Computed values

Q: What does r²SCAN give for the (102) surface of Ru2VSi (P4/mmm)?
A: The WF is 4.8 eV.

Task: estimate the r²SCAN result for the (001) surface plane of CaMg$_{2}$Rh (#62).
Answer: WF 3.3 eV

Q: What does LDA give for the PrRu4B4 (310) surface (P4_2/n)?
A: The WF is 4.5 eV.

Q: What does r²SCAN give for the (40$\bar{3}$) surface plane of Ta$_{2}$W$_{3}$Si$_{10}$ (#12)?
A: The WF is 4.1 eV.

Task: estimate the r2SCAN+rVV10 result for the (001) surface plane of TaAsS (#71).
Answer: WF 5.0 eV

Task: estimate the PBEsol result for the (221) surface plane of PdIn (#221).
Answer: WF 4.4 eV

Q: What does PBEsol give for the (101) surface plane of Rh$_{5}$Si$_{3}$ (#55)?
A: The WF is 4.5 eV.

Task: estimate the r²SCAN result for the (10-12) surface of LiPtGa (P63/mmc).
Answer: WF 4.2 eV